{"compound": "Ga2Al3As2SbP2", "space_group": "No. 8", "method": "hybrid DFT (HSE06)", "remark": "doubtful: it includes the strain energy of another functional's geometry", "ΔH_mix relative to Ga2Al3As2Sb3 (Cm) and Ga2Al3As2P3 (Cm) [meV/atom]": 22.21}